Simulation summary

## bare Ta(110) slab, B atom (in BH2; bonded to 2 H, and to 4 Ta of the surface) of the adsorbed product of the step BH3 → BH2* + H*, areal coverage of 0.81 per square nanometer
r2SCAN+rVV10 results
remark: the product may have lower forms
interatomic distance between bonded B and H atoms: 1.24 Å
shortest B(adsorbate)–Ta(surface) bond length: 2.18 Å
length of the longest bond from boron to surface tantalum: 2.76 Å
height relative to the topmost heavy atom of the surface before adsorption: 1.5 Å